Computed values

At the HSE06 hybrid DFT level, cubic La$_{3}$ZrO (space group Pm$\bar{3}$m, no. 221) shows a calculated E$_{gap}$ of 0.00 eV.
According to HSE06 hybrid DFT, rhombohedral In$_{7}$N$_{2}$P$_{4}$As (space group R3m, no. 160) has a cell volume per atom of 23.0 Å³ per atom.
According to DFT (PBEsol), monoclinic YInSc$_{2}$B$_{2}$N$_{6}$ (space group Cm, no. 8) has a cell volume per atom of 11.2 Å³ per atom.
At the PET-OMat-S (machine-learned potential) level, cubic Ti$_{3}$GaB (space group Pm$\bar{3}$m, no. 221) shows a heat of formation of -0.43 eV atom⁻¹.